Computed values

compound & space group & case & functional & remark & result \\
\hline
V4ZnAlC2 & P-6m2 & (11-20) surface, 5.8 Å film & r²SCAN & - & DOS near EF (about ±0.2 eV) 0.742 states/eV per atom \\
(11-20) rhombohedral VTi2ZrN4 surface & R-3m & 4.5 Å slab & HSE06 & - & DOS near EF (about ±0.2 eV) 0.326 states/eV per atom \\
tetragonal FeMnS2 & P-4m2 & 2D sheet, layer number N = 1 & r2SCAN+SOC & - & DOS near EF (about ±0.2 eV) 0.900 states/eV per atom; maximum spin magnetic moment on a single atom 3.663 Bohr magnetons; magnitude of the largest atomic orbital magnetic moment 0.057 Bohr magnetons \\
(100) tetragonal ScY2Ge2 surface & P4/mbm & 10.9 Å slab & r²SCAN & - & DOS near EF (about ±0.2 eV) 0.801 states/eV per atom \\
orthorhombic Al4CuRu4Nb & Amm2 & - & r2SCAN+SOC & - & DOS near EF (about ±0.2 eV) 0.316 states/eV per atom \\
Be2Hf & P6/mmm & (11-20) surface, 9.4 Å film & TM & - & DOS near EF (about ±0.2 eV) 0.944 states/eV per atom \\
orthorhombic Co2Cr & Cmcm & - & r²SCAN & - & DOS near EF (about ±0.2 eV) 1.068 states/eV per atom \\
(001) tetragonal Ga2Ir4SrGe4 surface & I-42m & 8.9 Å slab & HISS & - & DOS near EF (about ±0.2 eV) 0.326 states/eV per atom \\
TaV2Mn3 & P4/mmm & - & PBEsol & - & DOS near EF (about ±0.2 eV) 0.378 states/eV per atom; VRH shear modulus G 115.3 GPa; Young's modulus (Voigt–Reuss–Hill average) 301.2 GPa; c11 501.1 GPa; c12 124.0 GPa; c13 143.8 GPa \\
(100) tetragonal VHf4N4 surface & I4/m & 6.9 Å slab & PBEsol & - & DOS near EF (about ±0.2 eV) 0.501 states/eV per atom \\
(010) orthorhombic Cu3Ba2O5 surface & Immm & 3.9 Å slab & r²SCAN & - & DOS near EF (about ±0.2 eV) 0.270 states/eV per atom \\
Ru2NiAl3 & P4/mmm & (110) surface, 8.4 Å film & r²SCAN & - & DOS near EF (about ±0.2 eV) 0.689 states/eV per atom \\
(001) orthorhombic AuYMg2 surface & Cmcm & 12.0 Å slab & BEEF-vdW & - & DOS near EF (about ±0.2 eV) 0.721 states/eV per atom \\
V4Ru3Co & P4/mmm & (110) surface, 8.4 Å film & r²SCAN & doubtful & DOS near EF (about ±0.2 eV) 0.802 states/eV per atom; spin polarisation in the vicinity of the Fermi level 7.87 %; maximum spin magnetic moment on a single atom 1.631 Bohr magnetons \\
RuY3Ba & - & film with its surfaces parallel to the (001) planes, thickness: approx. 13 Å, indexing: ordered cell, substitution: Ca for outermost Ba & r²SCAN & - & DOS near EF (about ±0.2 eV) 0.765 states/eV per atom; spin polarisation in the vicinity of the Fermi level -0.10 %; maximum spin magnetic moment on a single atom 0.155 Bohr magnetons \\
FeIrGa & P-62m & (10-10) surface, 16.4 Å film & LDA & - & DOS near EF (about ±0.2 eV) 0.793 states/eV per atom; spin polarisation in the vicinity of the Fermi level -24.81 %; maximum spin magnetic moment on a single atom 2.714 Bohr magnetons \\
(001) orthorhombic Zn2PdBa surface & Cmcm & 7.6 Å slab & PBEsol & - & DOS near EF (about ±0.2 eV) 0.452 states/eV per atom \\
(110) tetragonal AuNb3 surface & P4/mmm & 9.5 Å slab & r²SCAN & doubtful & DOS near EF (about ±0.2 eV) 0.961 states/eV per atom \\
(010) orthorhombic Al2Zn9Mg3 surface & Immm & 9.5 Å slab & r²SCAN & doubtful & DOS near EF (about ±0.2 eV) 0.310 states/eV per atom \\
(11-20) rhombohedral CuRh3 surface & R-3m & 5.3 Å slab & PBEsol & - & DOS near EF (about ±0.2 eV) 1.890 states/eV per atom \\
(10-10) GaMo2C MAX phase surface & P63/mmc & 5.3 Å slab & HISS & - & DOS near EF (about ±0.2 eV) 0.536 states/eV per atom \\
ZnAg5Mg4 & - & film with its surfaces parallel to the (110) planes, thickness ~9 Å, In replacing the outermost Mg atoms & r²SCAN & doubtful & DOS near EF (about ±0.2 eV) 0.329 states/eV per atom \\
(0001) hexagonal CaSr3Ba3 surface & P63/m & 10.3 Å slab & PBEsol & - & DOS near EF (about ±0.2 eV) 1.675 states/eV per atom \\
orthorhombic Cu2GeSe2Te & Imm2 & - & mBEEF & - & DOS near EF (about ±0.2 eV) 0.041 states/eV per atom \\
YNi2Ga & P63/mmc & (10-10) surface, 10.6 Å film & r²SCAN & doubtful & DOS near EF (about ±0.2 eV) 0.723 states/eV per atom \\
(110) tetragonal Ni5Pt surface & P4/mmm & 5.5 Å slab & HSE06 & doubtful: the run may have ended in a false, metastable or unconverged electronic or spin state & DOS near EF (about ±0.2 eV) 0.285 states/eV per atom; spin polarisation in the vicinity of the Fermi level -32.97 %; maximum spin magnetic moment on a single atom 1.124 Bohr magnetons \\
(100) tetragonal CrMo8 surface & I4/mmm & 9.3 Å slab & r²SCAN & - & DOS near EF (about ±0.2 eV) 0.791 states/eV per atom \\
(001) orthorhombic IrGe4 surface & Ccce & 5.7 Å slab & HSEsol & - & DOS near EF (about ±0.2 eV) 0.349 states/eV per atom \\
(010) orthorhombic NbYN2 surface & Pnma & 8.1 Å slab & HSE06 & - & DOS near EF (about ±0.2 eV) 0.239 states/eV per atom \\
(110) tetragonal ZnAg2La3 surface & P4/mmm & 10.6 Å slab & PBEsol & - & DOS near EF (about ±0.2 eV) 1.081 states/eV per atom \\
(100) tetragonal Heusler SnRh2Fe surface & - & 6.1 Å slab & PBEsol & - & DOS near EF (about ±0.2 eV) 0.983 states/eV per atom; spin polarisation in the vicinity of the Fermi level -51.17 %; maximum spin magnetic moment on a single atom 3.202 Bohr magnetons \\
(101) tetragonal CuSr2 surface & I4/mcm & 12.9 Å slab & HSE06 & - & DOS near EF (about ±0.2 eV) 0.621 states/eV per atom \\